First-principles data

ordered Hf₂Sb₀.₅As₀.₅ [#63] / DFT (r2SCAN) / Sb–neighbour distance averaged over the 9 closest atoms: 2.906 Å